{"compound": "Ti3Rh5", "space_group": "Pbam, No. 55", "system": "r2SCAN structure, axes c < a < b", "method": "DFT-r2SCAN", "ballistic conductance per area (across the (111) plane) [×10¹⁵ S/m²]": 0.391}